Calculations on H at an interstitial site in amorphous InGaZnO4 formed by cooling at 3 K/ps (charge +1, as a hydroxyl whose O is bonded to Zn at 1.96 Å, In at 2.17 Å, with the next O 1.77 Å from H) with DFT (r2SCAN) (remark: a learned potential made the glass; this method's wavenumbers just missed their lab check) yield an O-H stretching vibration wavenumber without anharmonic correction of 3354 cm⁻¹, an O–H bond length of 0.983 angstrom and a H Bader charge of 0.59 e.